Calculated properties

Task: estimate the r2SCAN+rVV10 result for the reaction In(CH3)3(g) → In(CH3)2* + CH3* (dissociative adsorption; In(CH3)2 goes to the Sb atom and CH3 to the Ga atom) at two bonded surface atoms (bare Ga and bare Sb) on clean (110) surface of GaSb (1.58 nm² cell).
Answer: zero-point vibrational contribution to ΔE_ads in the pre-reaction state 0.02 eV and zero-point correction to ΔE_rxn, from the separated reactants to the product 0.06 eV

Task: estimate the r2SCAN+rVV10 result for the reaction OH* + H2S → SH* + H2O (surface group's replacement) on bixbyite-structure In2O3(111) surface hydroxylated with 3.4 bridge-bonded OH per nm² (1.78 nm² cell).
Answer: zero-point vibrational contribution to ΔE_ads in the pre-reaction state 0.08 eV

Task: estimate the r2SCAN+rVV10 result for the reaction O-H* + TiCl4 → O-TiCl3* + HCl (first ligand exchange) on rutile SnO2(110), hydroxylated with 4.7 terminal OH/nm² and 4.7 bridging OH/nm² (1.29 nm² cell) (remark: sensitive to the slab's thickness).
Answer: zero-point vibrational contribution to ΔE_ads in the pre-reaction state 0.02 eV and zero-point energy correction to the reaction energy from the separated reactants to the separated products -0.13 eV

Task: estimate the r2SCAN+rVV10 result for the reaction WF6 → WF5* + F* (dissociative adsorption) on clean GaN(10-10) (0.99 nm² cell).
Answer: zero-point vibrational contribution to ΔE_ads in the pre-reaction state 0.03 eV and zero-point correction to ΔE_rxn, from the separated reactants to the product 0.01 eV

Q: What does r2SCAN+rVV10 give for the etch step SF4(g) → F (on 1 Ti) + SF3 (on 1 O) (SF4 breaking its S-F bond) on bare anatase TiO2(101) (1.16 nm² cell) (remark: the adsorbed state has already changed a bond)?
A: The vibrational zero-point correction to ΔE_ads of the unreacted molecule is 0.02 eV.